We ran r2SCAN meta-GGA on an In atom (neighbours O at 2.10, 2.12, 2.15, 2.23, 2.30 and 2.32 Å; nearest metal In at 2.96 Å; 5.15 Å from the defect) at an O vacancy (charge +1; the missing O was bonded to 1 In, 1 Ga and 2 Zn; nearest metals Ga at 1.9 Å, Zn at 2.2 Å, Zn at 2.3 Å, In at 2.4 Å and Zn at 3.3 Å) in amorphous InGaZnO4 (remark: a learned potential made the glass; it may ionize in a larger cell; this form is never the stable one in HSE06) and found that its s-projected atomic spin population (PAW sphere) is 0.004 electrons, its p-electron spin moment of the atom within its PAW sphere is 0.002 electrons and its d-orbital spin population in the atom's PAW sphere is 0.001 electrons.